Computed values

Fe3AlInSi3 (space group P-1) (-2% biaxial strain in the (001) plane) was studied in evGW0@r2SCAN (remark: doubtful), where its computed band gap equals 0.74 eV.
In3Te4 (space group R-3m) (+3% uniaxial strain along [0001], other dimensions held) was studied in HSE06+D3(BJ), where its computed band gap equals 0.00 eV.